* Zr diffusion in bulk Ir: DFT-r2SCAN (remark: this method missed its lab check) migration energy of the substitutional zirconium–iridium vacancy complex 2.61 eV